AlPS4 (C2/m, No. 12), ultrathin sheet, 3-layer stack by rVV10 → mean electron effective mass 0.52 electron masses